Simulation summary

When KPb2Cl5 (potassium lead chloride) in P21/c, No. 14 is calculated with LDA, the elastic stiffness constant C33 is 42.3 GPa, the elastic stiffness constant C44 is 13.5 GPa and the elastic stiffness constant C66 is 17.9 GPa.
We ran r2SCAN0 on BGO (bismuth orthogermanate) and found that its elastic stiffness constant C33 is 123 GPa, its elastic stiffness constant C44 is 47.0 GPa and its elastic stiffness constant C66 is 47.0 GPa. As measured, it has a C44 of 43.6 GPa (single crystal, 298 K).
We ran AM05 on BN (boron nitride) in F-43m, No. 216 and found that its elastic stiffness constant C33 is 793 GPa, its elastic stiffness constant C44 is 458 GPa and its elastic stiffness constant C66 is 458 GPa. Measurements on it find a C44 of 480 GPa (cubic).
We ran AM05 on reedmergnerite (NaSi3BO8) and found that its elastic stiffness constant C33 is 104 GPa, its elastic stiffness constant C44 is 55.0 GPa and its elastic stiffness constant C66 is 34.1 GPa.